Computed values

compound & symmetry & measured & method & calculated VBM–CBM gap [eV] \\
\hline
monoclinic HfMo$_{2}$O$_{8}$ & C2/c, no. 15 & - & hybrid DFT (HSE06) & 4.38 \\
tetragonal TlInTe2 & I4/mcm & band gap 0.86 eV (indirect) & r²SCAN+rVV10 & 0.72 \\